## Pb2SnGeS4, sheet
PBEsol results
remark: doubtful
ionization potential: 3.55 eV

## germanium(II) selenide, sheet
PBE results
remark: doubtful
ionization potential: 5.59 eV

## InGaTe$_2$, sheet
HSE06@PBE results
remark: doubtful
ionization potential: 5.75 eV

## molybdenum(IV) selenide, sheet
PBEsol results
ionization potential: 5.36 eV

## indium(II) sulfide, sheet
r²SCAN results
ionization potential: 5.99 eV

## MnI2, sheet
LDA+U results
ionization potential: 5.94 eV

## copper difluoride, sheet
rSCAN results
ionization potential: 8.00 eV

## PbBi$_2$Se$_4$, sheet, +1% in-plane uniaxial strain perpendicular to the shortest lattice vector
HSE06@PBE results
ionization potential: 6.28 eV

## CdNi2Cl6, sheet
HSE06 results
ionization potential: 8.20 eV

## tungsten(IV) sulfide, sheet, biaxial in-plane strain ε = -2%
PBE results
ionization potential: 5.60 eV

## platinum disulphide, sheet
PBE results
ionization potential: 6.36 eV

## stannous telluride, sheet
HSE06 results
ionization potential: 4.96 eV

## Sn$_3$Ge$_5$S$_4$Se$_4$, sheet, biaxial in-plane strain ε = +1%
LDA results
remark: doubtful
ionization potential: 4.86 eV

## Ge4Te3S, sheet, +1.6% biaxial strain in its plane
MS2 results
ionization potential: 4.61 eV

## WMoS$_4$, sheet, biaxial in-plane strain ε = +1.5%
HSE06@PBE results
ionization potential: 5.94 eV

## BiSb5Te9, sheet, +2% uniaxial strain in its plane, at right angles to a shortest lattice vector
revPBE results
ionization potential: 5.03 eV

## arsenious sulfide, sheet
PBEsol+D3 results
ionization potential: 5.52 eV

## BiSbSTe2, sheet, +4.5% biaxial strain in its plane
HSE06@PBE results
remark: doubtful
ionization potential: 5.68 eV

## NaSbSeTe, sheet, uniaxial Δa/a$_0$ = +1.2%, with a the shortest lattice vector
PBEsol results
ionization potential: 4.86 eV

## Ge$_2$SSe, sheet, +1% in-plane uniaxial strain perpendicular to the shortest lattice vector
LDA results
ionization potential: 4.48 eV

## Zr$_2$Se$_3$S, sheet, biaxial in-plane strain ε = +1.5%
MS2 results
remark: doubtful
ionization potential: 6.17 eV

## WMoTe4, sheet, -0.75% uniaxial strain in its plane, at right angles to a shortest lattice vector
PBE results
ionization potential: 4.76 eV

## InGaSeTe, sheet, biaxial in-plane strain ε = +2.4%
LDA results
remark: doubtful
ionization potential: 5.39 eV

## Bi$_2$SeTe$_2$, sheet
AM05 results
remark: doubtful
ionization potential: 5.89 eV